Computed values

Within r²SCAN-D4/SMD//B3LYP-D4 with no outer waters, the aqueous conversion of [NbO(HPO4)(OH)2(H2O)]⁻ (distorted octahedral, singlet, ligand bound by 2 phosphoryl O, protonated at phosphoryl O) to [NbO(HPO4)(OH)2]⁻ (square pyramidal, singlet, ligand bound by 2 phosphoryl O, protonated at phosphoryl O) (balanced by liquid water; ligand, in any protonation state: phosphate) (remark: not checked against measurements) is found to have a standard Gibbs energy change (ΔG°, 25 °C) of 7.0 kJ/mol.